| Crystal | Space group | Case | Theory | Result |
|---|---|---|---|---|
| MoSiC2 | P3m1 | +4.5% biaxial strain in the (11-20) plane | DFT (PBEsol) | density of states within about 0.4 eV of the Fermi level 0.475 states/eV per atom; energy relative to the unstrained cell 57.93 meV/atom; mean in-plane stress, positive in tension 18.17 GPa |
| La2Zn17 | R-3m, no. 166 | - | DFT (PBEsol) | density of states within about 0.4 eV of the Fermi level 0.276 states/eV per atom |